Computed values

r2SCAN with independent particles and HSE06's gap, where absorption reaches 1 per μm run on Al2GeTe (I-42d), gap: HSE06, wavelength: 589, thickness: 500 (remark: 0.71 eV above the gap) finished: photon energy at which absorption reaches 1 per μm = 2.34 eV
r2SCAN+U with independent particles and HSE06's gap, where absorption reaches 1 per μm run on wolframite-type magnesium tungstate, gap: HSE06, wavelength: 589, thickness: 500 (remark: by direct transitions alone, 0.07 eV above the indirect gap) finished: photon energy at which absorption reaches 1 per μm = 4.93 eV